First-principles data

| formula | symmetry | case | method | remark | result |
|---|---|---|---|---|---|
| CrNiO4 | Cmcm | - | r2SCAN+U | - | bulk modulus 85 GPa |
| Ag3Au2K | Cmmm | - | r2SCAN meta-GGA | - | volume 21.5 Å³/atom |
| LiY2MgZrN4 | R3m | - | r2SCAN meta-GGA | - | shear modulus 129 GPa; Young's modulus 308 GPa |
| Ag4Mg | I4/m | - | phonons alone in r2SCAN, at 300 K | - | mean free path of electrons at 300 K in r2SCAN 31.7 nm |
| GaLu3Mg2O12Ti2 | I41/acd | - | r2SCAN meta-GGA | - | computed band gap 3.79 eV |
| Cd2AuGaTe4 | I-42m | temperature: 300, bands: hse06, carriers: electrons, doping: 19 | strained cells' levels (r2SCAN, without spin-orbit coupling) | - | electrons' deformation potential 6.1 eV |
| CMo2Tc2 | R-3m | - | r2SCAN meta-GGA | - | formation energy 0.12 eV/atom |
| Ba2C12HF | P-6m2 | spin-orbit: if heavy | phonons alone in r2SCAN, at 300 K | - | phonon-limited resistivity at 300 K in r2SCAN, with any correction for spin-orbit coupling 9.98 μΩ cm; mean free path of electrons at 300 K in r2SCAN, with any correction for spin-orbit coupling 19.1 nm |
| Cd3O4Sr | R-3m | - | HSE06 hybrid DFT | - | formation energy -1.45 eV/atom |
| CN2Sr | C2/m | - | G0W0 with the Bethe-Salpeter equation (from r2SCAN) | estimated for the indirect exciton, with the direct one at 5.54 eV | computed optical gap by G0W0 and the Bethe-Salpeter equation 4.89 eV |
| IrO4Rh | P-421m | - | r2SCAN meta-GGA | - | bulk modulus 279 GPa |
| Al2Mn3Si4 | C2 | double counting: fixed, bands: r2scan, kelvin: 600 | r2SCAN+DMFT at 600 K with a fixed double counting, paramagnetic, with an assumed rate for phonons | - | resistivity at 600 K by DMFT 447 μΩ cm |
| (001)-oriented Cu2In3Sn surface | Fmm2 | - | DFT (PBEsol) | - | surface energy 0.67 J/m2 |
| Ta9W | Cmmm | spin-orbit: if heavy | Eliashberg theory (on r2SCAN's linear response, with PBEsol's spin-orbit correction) | - | superconducting temperature by isotropic Eliashberg theory 7.2 K; superconducting temperature by anisotropic Eliashberg theory in r2SCAN, with any correction for spin-orbit coupling 7.4 K; electron-phonon coupling λ 0.92; logarithmic mean energy of the phonons that couple in r2SCAN, with any correction for spin-orbit coupling 12.4 meV; Sommerfeld coefficient γ in r2SCAN, with any correction for spin-orbit coupling 52.59 mJ/(mol K²); London penetration depth without defects in r2SCAN, with any correction for spin-orbit coupling 38 nm |
| LuSb2Sc | R-3m | - | r2SCAN meta-GGA | - | volume 26.7 Å³/atom |
| BiNd2O2 | P-3m1 | - | r2SCAN+rVV10 | - | spin polarisation of the current, negative for the minority spin 0.00 %; root-mean-square Fermi velocity 5.94 10⁵ m/s; lowest plasma frequency of any direction 0.49 eV; resistivity times mean free path 25.0 10⁻¹⁶ Ω m²; resistivity times mean free path, along the best axis 16.8 10⁻¹⁶ Ω m²; highest plasma frequency of any direction 4.51 eV |
| TaVCo2Si2 | Pmn21 | - | r2SCAN, from the Fermi surface | - | mean plasma frequency 1.19 eV |
| SiTe3Y | R-3 | - | r2SCAN+rVV10 | - | bulk modulus 23 GPa |
| half-Heusler LuPtSb | - | - | r2SCAN meta-GGA | - | formation energy -1.31 eV/atom |
| Al2PtRu | P4/mmm | - | r2SCAN meta-GGA | - | density 10.63 g/cm³; cohesive energy 5.77 eV/atom; states at Fermi level 0.20 per eV per atom |
| InLiS4Sc2 | R-3m | - | r2SCAN meta-GGA | - | magnetic moment 0.00 μB/atom |
| AlAsHgTe | Pmm2 | - | HSE06 with spin-orbit coupling | - | spin splitting at the conduction edge in HSE06 8 meV; linear coefficient of the conduction edge's spin splitting in HSE06 0.76 eV Å; share of Rashba's pattern in the conduction edge's spins in HSE06 94 %; share of the conduction edge's spins on one axis in HSE06 73 %; overall share of the conduction edge's spins on one axis in HSE06 73 %; valley splitting of the valence edge in HSE06 0.000 meV |
| Bi4F9Mg2NaO4 | Cmc21 | - | HSEsol | - | computed band gap 4.41 eV |
| Nd2YIn3O9 | P63cm | (10-10) surface | r2SCAN+rVV10 | - | surface energy 1.33 J/m2 |
| Ca11Li2S14Si4 | P-3m1 | - | r2SCAN+rVV10 with independent particles and HSE06's gap, at long wavelengths | - | long-wave birefringence by independent particles 0.024; long-wave refractive index by independent particles 2.30 |
| TiV2O7 | Cc | - | r2SCAN+U+rVV10 | without LO-TO splitting | highest zone-center phonon 1056 cm-1 |
| AuCa2Cu9 | Cmmm | - | r2SCAN meta-GGA | - | density 7.69 g/cm³; energy above competing phases 28 meV/atom; cohesive energy 3.72 eV/atom; states at Fermi level 0.36 per eV per atom |
| Mg2ZnN2 | P63/mmc | (10-12) surface | r2SCAN meta-GGA | - | surface energy 1.58 J/m2 |
| ordered Sn0.5Ge0.5Te0.5Se0.5 | P21/m | - | r2SCAN+rVV10 | - | formation energy -0.24 eV/atom |
| (110)-oriented Cs2O3Sn surface | C2/m | - | r2SCAN meta-GGA | - | surface energy 0.24 J/m2 |
| B3CuS3Se | C2/m | - | Boltzmann equation in r2SCAN | - | share of the lattice thermal conductivity that is tunnelling between modes at 300 K by the Boltzmann equation in r2SCAN 9.36 %; ratio of the lattice thermal conductivity in r2SCAN at 300 K in the best direction to that in the worst 4.6; lattice thermal conductivity in r2SCAN at 300 K in the worst direction 1.20 W/(m K); mean width of the phonons, as a share of their frequency, in r2SCAN at 300 K 4.4 %; mean lattice thermal conductivity at 300 K by the Boltzmann equation in r2SCAN 3.15 W/(m K) |
| MgN4Ti3 | I4/mmm | - | r2SCAN, from the optical spectrum | - | plasma energy of the free electrons 5.23 eV |